Computed values

With r²SCAN, we obtain for sphalerite-structure Ga$_{0.75}$Sc$_{0.25}$N substituted with oxygen on 6.25% of the anion sites and compensating metal vacancies on 2.08% of the cation sites (stress-free, Ga$_{35}$Sc$_{12}$N$_{45}$O$_{3}$ SQS supercell, one configuration) (remark: not checked against measurements) a lattice constant a of 4.593 Å.

Calculations on gaseous Ti(NMe2)(OH)2⁻ (singlet, anion of: (dimethylamido)dihydroxotitanium) with ωB97X-D3(BJ) (remark: a ground state's spin is unsure) yield a zero-point energy correction of 2.843 eV.